Ga2BN3 in Imm2, neutral Ga-on-N antisite (next to 1 B), 30-atom cell, from the pure elements; hybrid DFT (HSE06) (remark: doubtful: it includes the strain energy of another functional's geometry); formation energy 7.3 eV
In$_5$GaP$_3$As$_3$ in Cm, neutral In vacancy ($\mathrm{V_{In}}$) (site 5 of 5), 36 atoms per supercell, pure elements as reference; hybrid DFT (HSE06) (remark: doubtful: it includes the strain energy of another functional's geometry); formation energy 4.8 eV
Sr$_2$NiCu in R3m; DFT-PBEsol; atomic volume 29 A^3/atom
RhPd$_8$ in I4/mmm; r2SCAN+SOC; DOS near E$_F$ (about ±0.4 eV) 1.702 states/eV per atom
Be$_8$Se$_5$O$_3$ in Cm; MS2; median optical transition energy 7.615 eV
Y2NiZn in Fm-3m, Pt substituting for Ni, 1 in 8; DFT-PBEsol; energy of substitution -1.8 eV
Hf$_2$NbTe$_6$, neutral Te vacancy ($\mathrm{V_{Te}}$) (next to 3 Hf) in a sheet, 27 atoms per supercell, pure elements as reference; PET-MAD-S 1.6 (machine-learned potential); formation energy 2.3 eV
CuZn2Al, (100) film, about 9 Å thick (on the ordered crystal's own axes); DFT (LDA); WF 4.6 eV
Nb$_{14}$MoRh in P4/mmm, substitutional Zr on the Nb site ($\mathrm{Zr_{Nb}}$) (site 1 of 5), 1-in-28 replacement; DFT (r2SCAN); DOS near E$_F$ (about ±0.4 eV) 1.045 states/eV per atom
lanthanum platinum borocarbide in I4/mmm, (100) surface, slab thickness = 5.8 Å; DFT (r2SCAN); WF 4.1 eV
Cu$_2$SiS$_3$ in Fdd2, substitutional I on the S site ($\mathrm{I_{S}}$) (site 3 of 3), 1-in-12 replacement; DFT (r2SCAN); computed width of the largest electronic gap close to E$_F$ 0.325 eV; computed E$_{LUMO}$ − E$_{HOMO}$ 0.325 eV [lab value: undoped Cu2SiS3 (phase not stated): band gap = 2.56 eV]
CoPt$_8$ in I4/mmm; MACE-MPA-0 (machine-learned potential) (remark: without LO-TO splitting); ω$_{max}$(Γ) 173 1/cm